Computed values

| Crystal | Case | Theory | Mean Born effective charge of Al, ⊥ c [e] | Mean Z*_33 of Al (3 ∥ c) [e] | Mean Born effective charge of B, ⊥ c [e] | Mean Z*_33 of B (3 ∥ c) [e] | Mean Born effective charge of N, ⊥ c [e] | Mean Z*_33 of N (3 ∥ c) [e] |
|---|---|---|---|---|---|---|---|---|
| AlN (wurtzite), B content 8.33% of all cation sites, adjacent basal planes filled in turn by B | stress-free, Al44B4N48 cell | r²SCAN+rVV10 | 2.54 | 2.71 | 2.37 | 2.28 | -2.52 | -2.67 |